Crystal & System & Functional & Remark & Ga 2p3/2 binding energy (referenced to the vacuum level of the adsorbate-free surface, calibrated to one measured line) [eV] \\
\hline
bare GaN (10$\bar{1}$0) substrate & surface Ga atom (bonded to H and 3 N; 0.1 Å above the adsorbate-free surface's top heavy atom; one of 2 alike) beside reacted trisilylamine (split into H7NSi3 (on N) and 2 × H (on Ga)), coverage 1.01 per nm² & HSE06 ΔSCF on r2SCAN+rVV10 geometries & its lab check passed, but had no case like this; its calibration, in a metal, may not carry over; other products may be lower & 1121.86 \\
hydroxylated β-Ga$_{2}$O$_{3}$(010) at a terminal OH coverage of 5.8 nm⁻² and a bridging OH coverage of 5.8 nm⁻² & surface Ga atom (bonded to 4 O, and to 2 O of the adsorbate; 1.9 Å below the adsorbate-free surface's top heavy atom) beside the adsorbed product of the step OH* + CF3COOH → O2CCF3* + H2O, coverage 0.73 per nm² & r2SCAN ΔSCF on r2SCAN+rVV10 geometries & its lab check passed, but had no case like this; its calibration, in a metal, may not carry over; the product may have lower forms & 1122.74 \\
bare GaAs (110) substrate & surface Ga atom (bonded to 3 As, and to P of the adsorbate; 0.5 Å below the adsorbate-free surface's top heavy atom) beside intact adsorbed PH3, coverage 0.74 per nm² & r2SCAN ΔSCF on r2SCAN+rVV10 geometries & its lab check passed, but had no case like this; its calibration, in a metal, may not carry over & 1121.93 \\